Computed values

When a Cu dopant on an Al site in alpha-aluminum(III) oxide (R-3c) (charge state -2, Cu relaxed off-center) is calculated with DFT-HSE06, the distance from Cu to O (the 3 nearest O among the neighbors of Cu and of its starting site) is 1.93 Å, the stretching force constant between Cu and O (the 3 nearest O among the neighbors of Cu and of its starting site) is 8.3 eV/Å², the distance from Cu to O (the 4th to 6th nearest O among the neighbors of Cu and of its starting site) is 2.49 Å and the stretching force constant between Cu and O (the 4th to 6th nearest O among the neighbors of Cu and of its starting site) is 0.6 eV/Å². We ran DFT-PBEsol on a Cu dopant on a Mg site in magnesium monoxide (in the q = -1 charge state) and found that its distance from Cu to O (the 6 nearest O) is 2.21 Å and its stretching force constant between Cu and O (the 6 nearest O) is 1.0 eV/Å².